Compound	Symmetry	Case	Method	Calculated VBM–CBM gap [eV]
Si4C3Ge	P-43m	3 GPa	DFT-r2SCAN	0.00